formula, space group, theory, E_form [eV atom⁻¹]
CrC3N3H6S6, "R-3, #148", r2SCAN+rVV10, -0.24
KMnHP3O10, "C2/c, #15", r2SCAN+U, -2.31